r2SCAN+U gives copper cadmium chromium oxide (CuCdCr4O8) (space group I-4m2) an electron density of states mass of 9.7 m_e, an effective density of conduction states at 300 K of 7.6e+20 per cm³, a distance to the next conduction band of its spin of 2.43 eV, a hole mass of 7.6 m_e, a hole density of states mass of 9.9 m_e and an effective density of valence states at 300 K of 7.9e+20 per cm³. r2SCAN meta-GGA predicts that lithium barium iron nitride (LiBa2Fe2N3) (space group C2/c) has an electron density of states mass of 6.4 m_e, an effective density of conduction states at 300 K of 4.1e+20 per cm³, a distance to the next conduction band of its spin of 0.04 eV, a hole mass of 0.95 m_e, a hole density of states mass of 2.1 m_e and an effective density of valence states at 300 K of 7.4e+19 per cm³. r2SCAN+rVV10 predicts that rubidium cadmium gold selenide (RbCdAuSe2) (space group Cmme) has an electron density of states mass of 0.53 m_e, an effective density of conduction states at 300 K of 9.7e+18 per cm³, a distance to the next conduction band of 0.34 eV, a hole mass of 0.74 m_e, a hole density of states mass of 1.2 m_e and an effective density of valence states at 300 K of 3.2e+19 per cm³. r2SCAN meta-GGA predicts that SrAg2SnS4 (space group I222) has an electron density of states mass of 0.32 m_e, an effective density of conduction states at 300 K of 4.6e+18 per cm³, a distance to the next conduction band of 1.45 eV, a hole mass of 0.46 m_e, a hole density of states mass of 0.50 m_e and an effective density of valence states at 300 K of 8.7e+18 per cm³. r2SCAN+rVV10 gives sodium platinum bromide (Na2PtBr4) (space group I4/mmm) an electron density of states mass of 1.5 m_e, an effective density of conduction states at 300 K of 4.6e+19 per cm³, a distance to the next conduction band of 3.89 eV, a hole mass of 2.9 m_e, a hole density of states mass of 10 m_e and an effective density of valence states at 300 K of 8.1e+20 per cm³. r2SCAN+U gives silver magnesium molybdenum oxide (Ag6MgMo10O33) (space group P1) an electron density of states mass of 9.0 m_e, an effective density of conduction states at 300 K of 6.8e+20 per cm³, a distance to the next conduction band of its spin of 0.00 eV, a hole density of states mass of 13 m_e, an effective density of valence states at 300 K of 1.1e+21 per cm³ and a distance to the next valence band of its spin of 0.03 eV. r2SCAN+rVV10 predicts that potassium chromium hafnium selenide (K2CrHf2Se6) (space group C2/m) has an electron density of states mass of 4.7 m_e, an effective density of conduction states at 300 K of 2.5e+20 per cm³, a distance to the next conduction band of its spin of 0.08 eV, a hole mass of 4.0 m_e, a hole density of states mass of 6.9 m_e and an effective density of valence states at 300 K of 4.5e+20 per cm³. r2SCAN+rVV10 predicts that rubidium protactinium tin sulfide (RbPaSnS4) (space group Imma) has an electron density of states mass of 5.4 m_e, an effective density of conduction states at 300 K of 3.2e+20 per cm³, a distance to the next conduction band of 0.00 eV, a hole mass of 0.71 m_e, a hole density of states mass of 0.72 m_e and an effective density of valence states at 300 K of 1.5e+19 per cm³. r2SCAN+U predicts that Co3 H2 O10 Ra1 V2 (space group R-3m) has an electron density of states mass of 3.2 m_e, an effective density of conduction states at 300 K of 1.4e+20 per cm³, a distance to the next conduction band of its spin of 0.00 eV, a distance to the conduction bottom of the other spin of 0.09 eV, a hole mass of 2.0 m_e and a hole density of states mass of 2.1 m_e. r2SCAN meta-GGA predicts that zirconium nickel indium antimonide (Zr2Ni2InSb) (space group Pm) has an electron density of states mass of 1.1 m_e, an effective density of conduction states at 300 K of 3.1e+19 per cm³, a distance to the next conduction band of 0.02 eV, a hole mass of 1.3 m_e, a hole density of states mass of 2.0 m_e and an effective density of valence states at 300 K of 7.3e+19 per cm³. r2SCAN+rVV10 gives H1 I1 Pb1 Se1 (space group P63mc) an electron density of states mass of 0.78 m_e, an effective density of conduction states at 300 K of 1.7e+19 per cm³, a distance to the next conduction band of 0.00 eV, a hole mass of 1.1 m_e, a hole density of states mass of 2.9 m_e and an effective density of valence states at 300 K of 1.2e+20 per cm³. r2SCAN meta-GGA predicts that lanthanum actinium niobium oxide (LaAcNb2O8) (space group I-4) has an electron density of states mass of 5.9 m_e, an effective density of conduction states at 300 K of 3.6e+20 per cm³, a distance to the next conduction band of 0.06 eV, a hole mass of 3.2 m_e, a hole density of states mass of 11 m_e and an effective density of valence states at 300 K of 8.7e+20 per cm³. r2SCAN+rVV10 gives CsNa2YCl6 (space group R3) an electron density of states mass of 17 m_e, an effective density of conduction states at 300 K of 1.8e+21 per cm³, a distance to the next conduction band of 0.02 eV, a hole mass of 4.8 m_e, a hole density of states mass of 16 m_e and an effective density of valence states at 300 K of 1.6e+21 per cm³. r2SCAN+rVV10 gives C12H12F3NO3S (space group P1) an electron density of states mass of 10 m_e, an effective density of conduction states at 300 K of 8.4e+20 per cm³, a distance to the next conduction band of 0.42 eV, a hole mass of 4.4 m_e, a hole density of states mass of 6.4 m_e and an effective density of valence states at 300 K of 4.1e+20 per cm³. r2SCAN+rVV10 predicts that Cl5 Fr2 S1 Ta1 (space group I4mm) has an electron density of states mass of 2.6 m_e, an effective density of conduction states at 300 K of 1.1e+20 per cm³, a distance to the next conduction band of 0.64 eV, a hole mass of 3.5 m_e, a hole density of states mass of 5.2 m_e and an effective density of valence states at 300 K of 3e+20 per cm³. r2SCAN+rVV10 gives rubidium neptunium plutonium sulfide (Rb4Np3PuS8) (space group R-3m) an electron density of states mass of 7.6 m_e, an effective density of conduction states at 300 K of 5.3e+20 per cm³, a distance to the next conduction band of its spin of 0.01 eV, a distance to the conduction bottom of the other spin of 0.45 eV, a hole mass of 1.4 m_e and a hole density of states mass of 3.0 m_e. r2SCAN+rVV10 predicts that Br8 Ca2 Na1 Sb1 (space group P2/m) has an electron density of states mass of 2.2 m_e, an effective density of conduction states at 300 K of 8.3e+19 per cm³, a distance to the next conduction band of 0.45 eV, a hole mass of 1.3 m_e, a hole density of states mass of 1.5 m_e and an effective density of valence states at 300 K of 4.5e+19 per cm³. r2SCAN meta-GGA gives H8 N8 Na1 O12 Rh1 (space group Fm-3) an electron density of states mass of 14 m_e, an effective density of conduction states at 300 K of 1.3e+21 per cm³, a distance to the next conduction band of 0.00 eV, a hole mass of 2.9 m_e, a hole density of states mass of 15 m_e and an effective density of valence states at 300 K of 1.5e+21 per cm³. r2SCAN+U predicts that calcium cobalt scandium oxide (Ca5Co2Sc2O12) (space group C2) has an electron density of states mass of 18 m_e, an effective density of conduction states at 300 K of 1.9e+21 per cm³, a distance to the next conduction band of its spin of 0.00 eV, a hole mass of 7.3 m_e, a hole density of states mass of 7.1 m_e and an effective density of valence states at 300 K of 4.8e+20 per cm³. r2SCAN+rVV10 predicts that francium yttrium silver chloride (Fr2YAgCl6) (space group Fm-3m) has an electron density of states mass of 0.42 m_e, an effective density of conduction states at 300 K of 6.8e+18 per cm³, a distance to the next conduction band of 0.13 eV, a hole mass of 1.2 m_e, a hole density of states mass of 9.3 m_e and an effective density of valence states at 300 K of 7.1e+20 per cm³. r2SCAN meta-GGA predicts that RuP4 (space group C2/c) has an electron density of states mass of 2.7 m_e, an effective density of conduction states at 300 K of 1.1e+20 per cm³, a distance to the next conduction band of 0.29 eV, a hole mass of 0.53 m_e, a hole density of states mass of 1.0 m_e and an effective density of valence states at 300 K of 2.6e+19 per cm³. r2SCAN+rVV10 gives Rb2NbI5Cl (space group I4mm) an electron density of states mass of 2.0 m_e, an effective density of conduction states at 300 K of 6.8e+19 per cm³, a distance to the next conduction band of its spin of 0.06 eV, a hole mass of 11 m_e, a hole density of states mass of 7.4 m_e and an effective density of valence states at 300 K of 5e+20 per cm³. r2SCAN+rVV10 predicts that potassium thallium osmium chloride (KTl2OsCl8) (space group P2/m) has an electron density of states mass of 4.5 m_e, an effective density of conduction states at 300 K of 2.4e+20 per cm³, a distance to the next conduction band of its spin of 0.06 eV, a hole mass of 1.2 m_e, a hole density of states mass of 2.1 m_e and an effective density of valence states at 300 K of 7.6e+19 per cm³. r2SCAN+U gives Fe8SiO12 (space group P21/m) an electron density of states mass of 14 m_e, an effective density of conduction states at 300 K of 1.4e+21 per cm³, a distance to the next conduction band of its spin of 0.00 eV, a hole mass of 12 m_e, a hole density of states mass of 17 m_e and an effective density of valence states at 300 K of 1.8e+21 per cm³.